DFT results

1. trigonal zirconium molybdenum nitride ZrMoN2 (space group P-3m1, #164): r2SCAN+rVV10 (remark: doubtful) average Fermi velocity 3.326 10⁵ m/s
2. orthorhombic intermetallic Cu2PtNi (space group Cmmm, #65): LDA average Fermi velocity 2.665 10⁵ m/s, highest spin magnetic moment among all atomic sites 0.262 μB